First-principles data

crystal & space group & case & method & result & observed \\
\hline
Sn$_{7}$PbO$_{12}$ & P1, triclinic & - & DFT-PBEsol & mean electron effective mass 0.91 electron masses & - \\
ilmenite-type ZnSiO3 & R-3 & at 2.5 GPa & DFT-HSE06 & calculated band gap 6.10 eV & - \\
CsScS2 & P63/mmc & -3% uniaxial strain along [1-100] & DFT-PBEsol & energy relative to the unstrained cell 5.424 meV/atom; uniaxial stress, positive in tension -2.264 GPa & - \\
Sr$_{2}$AuZn & Amm2, orthorhombic & - & HISS+SOC & calculated band gap 0.00 eV & - \\
Ta$_{2}$MoCu$_{6}$Al$_{3}$ & Cmmm, orthorhombic & - & DFT-PBEsol & formation energy -0.10 eV per atom & - \\
HgGa$_{4}$P$_{4}$Te & R3m, rhombohedral & - & SCAN & calculated band gap 0.00 eV & - \\
WMoS$_{4}$ & R3m, rhombohedral & - & DFT (LDA) & calculated smallest direct gap 1.635 eV & Mo0.5W0.5S2 (alloy, P63/mmc): smallest direct gap 1.86 eV (300 K, A exciton transition energy, exciton binding not added) \\
ScAu2Ga4 & R-3m & - & HSE12s & calculated band gap 0.00 eV & - \\